Calculated properties

PET-OMAD-S (machine-learned potential) predicts that Sc8AsP3Te4 (R-3m, rhombohedral) has an elastic constant C44 of 70.10 GPa, a Poisson's ratio (Hill average) of 0.222, a longitudinal speed of sound in a polycrystal of 5.634 km/s, a transverse speed of sound in a polycrystal of 3.366 km/s and an elastic Debye temperature of 399.7 K.
MACE-MPA-0 (machine-learned potential) gives La2GaO2 (I4/mmm, tetragonal) an elastic constant C44 of 14.23 GPa, a Poisson's ratio (Hill average) of 0.290, a longitudinal speed of sound in a polycrystal of 3.814 km/s, a transverse speed of sound in a polycrystal of 2.073 km/s and an elastic Debye temperature of 243.2 K.
PET-MAD-S 1.6 (machine-learned potential) predicts that BeZnSn2As4 (I-4) has an elastic constant C44 of 49.03 GPa, a Poisson's ratio (Hill average) of 0.243, a longitudinal speed of sound in a polycrystal of 4.549 km/s, a transverse speed of sound in a polycrystal of 2.649 km/s and an elastic Debye temperature of 304.3 K.
Stillinger-Weber (force field) gives Hg4Zn3Se2Te5 (R3m) an elastic constant C44 of 16.71 GPa, a Poisson's ratio (Hill average) of 0.340, a longitudinal speed of sound in a polycrystal of 3.179 km/s, a transverse speed of sound in a polycrystal of 1.564 km/s and an elastic Debye temperature of 169.1 K.
MACE-MPA-0+D3(BJ) (machine-learned potential) predicts that Li2MgCdSb2 (P-4m2, tetragonal) (at the lattice parameters of Li2MgCdBi2) has an elastic constant C44 of 13.22 GPa, a Poisson's ratio (Hill average) of 0.322, a longitudinal speed of sound in a polycrystal of 3.231 km/s, a transverse speed of sound in a polycrystal of 1.657 km/s and an elastic Debye temperature of 188.3 K.
PET-OMat-S (machine-learned potential) predicts that Ba2MgAg3Sn4 (P-4m2, tetragonal) has an elastic constant C44 of 22.14 GPa, a Poisson's ratio (Hill average) of 0.320, a longitudinal speed of sound in a polycrystal of 3.317 km/s, a transverse speed of sound in a polycrystal of 1.706 km/s and an elastic Debye temperature of 187.3 K.
SevenNet-l3i5 (machine-learned potential) predicts that NaTaO2 (R3m) has an elastic constant C44 of 68.63 GPa, a Poisson's ratio (Hill average) of 0.306, a longitudinal speed of sound in a polycrystal of 6.177 km/s, a transverse speed of sound in a polycrystal of 3.264 km/s and an elastic Debye temperature of 486.0 K.
PET-OMAD-S (machine-learned potential) predicts that Al5N2As2Sb (R3m, rhombohedral) has an elastic constant C44 of 32.02 GPa, a Poisson's ratio (Hill average) of 0.335, a longitudinal speed of sound in a polycrystal of 5.383 km/s, a transverse speed of sound in a polycrystal of 2.684 km/s and an elastic Debye temperature of 341.1 K.
MACE-MPA-0 (machine-learned potential) predicts that Ti4Ag3 (I4/mmm, tetragonal) has an elastic constant C44 of 57.91 GPa, a Poisson's ratio (Hill average) of 0.351, a longitudinal speed of sound in a polycrystal of 4.882 km/s, a transverse speed of sound in a polycrystal of 2.341 km/s and an elastic Debye temperature of 302.2 K.
PET-OMat-S (machine-learned potential) gives Pt4Ru5 (I4/mmm, tetragonal) an elastic constant C44 of 106.4 GPa, a Poisson's ratio (Hill average) of 0.318, a longitudinal speed of sound in a polycrystal of 5.046 km/s, a transverse speed of sound in a polycrystal of 2.608 km/s and an elastic Debye temperature of 355.8 K.
MACE-MPA-0 (machine-learned potential) gives Ni5PbGe (P4/mmm) (on the lattice of Pt5PbGe) an elastic constant C44 of 6.71 GPa, a Poisson's ratio (Hill average) of 0.346, a longitudinal speed of sound in a polycrystal of 2.422 km/s, a transverse speed of sound in a polycrystal of 1.175 km/s and an elastic Debye temperature of 152.2 K.
MACE-MPA-0 (machine-learned potential) predicts that Cr5Au3 (P4/mmm, tetragonal) has an elastic constant C44 of 85.45 GPa, a Poisson's ratio (Hill average) of 0.319, a longitudinal speed of sound in a polycrystal of 3.967 km/s, a transverse speed of sound in a polycrystal of 2.045 km/s and an elastic Debye temperature of 271.4 K.